LiFeSn2O6 (space group C2/c, No. 15), Ru-on-Fe substitution (Ru(Fe)), site fraction 1/4; r2SCAN+rVV10 (remark: not the ground state; doubtful: it includes the strain energy of another functional's geometry); substitution energy 2.41 eV
Y6SiS5 (space group C2/m, No. 12), Bi-on-Y substitution (Bi(Y)) (site 1 of 2), site fraction 1/18; HSE06 hybrid DFT; electronic density of states near the Fermi level (within about 0.4 eV) 0.289 states/eV per atom
Ta6Mo5Co (space group Immm, No. 71); MACE-MPA-0 (machine-learned potential); modulus of rigidity (Hill average) 96.58 GPa; Hill-averaged Young's modulus 258.6 GPa; ν_VRH 0.339; polycrystalline longitudinal sound velocity 5.391 km s⁻¹; shear sound speed (polycrystalline) 2.663 km s⁻¹; Θ_D (elastic) 349.6 K
AlSn5Ge8Te14 (space group Cm, No. 8), intermediate pair configuration; HSE06 hybrid DFT; theoretical HOMO-LUMO gap 0.000 eV
HfFeGe (space group I4/mmm, No. 139); PBEsol+SOC; net magnetic moment μ 0.52 Bohr magnetons per atom
SrMg5In6, (010) thin film, approximately 7 Å in thickness, {110}-oriented with respect to the parent tetragonal axes; HSE06 hybrid DFT; theoretical band gap 0.00 eV
Mn2NiO8 (space group P-3, No. 147), isolated sheet, layer count 2; DFT-LDA; theoretical band gap 0.25 eV
Cu2InAlS4 (space group I-42m, No. 121), (100) surface, film 8.1 angstroms in thickness; PET-MAD-S 1.6 (machine-learned potential); surface energy per unit area 1.00 J m⁻²